## cobalt bismuth oxide (CoBi2O6) in P-31m
PBEsol+SOC results
magnetic moment per atom: 0.35 μB/atom

## Fe7Pd intermetallic in Im-3m
r2SCAN results
magnetic moment per atom: 2.47 μB/atom

## BaNi intermetallic in P63/mmc, same cell size and shape as BaPt
optB86b-vdW results
magnetic moment per atom: 0.00 μB/atom

## HfRePtSe6 in P3m1
r2SCAN+rVV10+SOC results
magnetic moment per atom: 0.27 μB/atom

## MnBeGeSiAs4 in I-4
WC results
magnetic moment per atom: 0.61 μB/atom

## lanthanum cobalt nickel arsenide (LaCoNiAs2) in I-4m2, ε = -3% along [001], all other strain components zero
optB86b-vdW results
magnetic moment per atom: 0.09 μB/atom

## GdOF in P4/nmm
HSE06 results
magnetic moment per atom: 2.33 μB/atom

## MnCu intermetallic in P4/mmm, same cell size and shape as MnPd
r2SCAN results
magnetic moment per atom: 0.00 μB/atom